When NdMg5Bi4 (P-3m1) is calculated with r2SCAN (remark: 4f moments left out), the magnetic moment per atom is 0.00 μB per atom. We ran optB86b-vdW on KIrSi (P4/nmm) and found that its volume is 22.9 Å³ per atom. When K2CdO2 (Pbcn) is calculated with r2SCAN, the EPC constant λ at an n-type doping level of 0.05 electrons/atom (r2SCAN) is 0.197, the ω_log (r2SCAN, electron doping of 0.05 e/atom) is 23.8 meV, the superconducting Tc from an anisotropic r2SCAN calculation with 0.05 extra electrons/atom is 0.0 K and the r2SCAN-calculated critical temperature for superconductivity at an electron doping level of 0.05 per atom is 0.0 K. When Bi4Ta2O11 (P-1) is calculated with HSE06, the E_form is -1.93 eV/atom. We ran r²SCAN+rVV10 on Zr6ZnBi2 (P-62m) and found that its volume is 22.5 Å³ per atom. When La5B2O2N4 (C2/m) is calculated with PBEsol, the magnetic moment per atom is 0.00 μB per atom. When MgCdSeS (Pca21) is calculated with r2SCAN, the E_form is -1.19 eV/atom. We ran r²SCAN+rVV10 on Cu2WTe4 (I-42m) and found that its shear modulus μ is 18 GPa and its Young's modulus E is 44 GPa.